Calculated properties

| Formula | Space group | Case | Functional | Effective mass of electrons [m0] |
|---|---|---|---|---|
| ScGaP₂O₈ | P-4 | biaxial ε∥ = +2%, (001) plane | GGA-PBEsol | 0.72 |
| Ge3N4 | I-43d | at 15 GPa | rSCAN | 0.26 |